Calculated properties

Y2SeS2 (Ibca, orthorhombic) was studied in r2SCAN+rVV10, where its cell volume per atom equals 26.4 Å³ per atom.
Within HSE, MgAl3SiO6(BO3) (Pnma) is found to have a theoretical lowest direct bandgap of 6.75 eV.
Within HSE, Cs2AgUBr6 (I4/m, tetragonal) is found to have a theoretical lowest direct bandgap of 2.60 eV and a theoretical band-gap energy (incl. SOC) of 2.35 eV.
Within r²SCAN, TlSmSe2 (R-3m, rhombohedral) is found to have an E_f of -1.61 eV/atom.
Within r²SCAN, CaSc8SiS10 (P1) is found to have a shear elastic modulus of 49 GPa and a Young's modulus of elasticity of 120 GPa.
BiGaHf2Ti4O16 (P2) was studied in G₀W₀@r2SCAN, where its theoretical E_g^QP (G₀W₀) equals 3.27 eV.
Hf2Zr5InC6Bi (P3m1, trigonal) was studied in r²SCAN, where its mass density equals 8.73 g/cm³, its cohesive energy E_c equals 6.98 eV/atom and its total DOS at the Fermi energy equals 0.284 per eV per atom.
Within r2SCAN+rVV10, Rh2SnAs(010) (P21/c, monoclinic) is found to have a work function Φ of 4.68 eV.
KZnGaP2 (I-4m2, tetragonal) was studied in HSE, where its theoretical band-gap energy equals 0.84 eV.
Within r²SCAN, PtInSn (F-43m, cubic) is found to have an E_f of -0.56 eV/atom.
CsKLiCuTe2 (P-4m2, tetragonal) was studied in HSE06+D3, where its net spin moment equals 0.00 μB per atom.
Bi4As2Se3 (P-3m1, trigonal) was studied in HSE, where its theoretical band-gap energy equals 0.62 eV.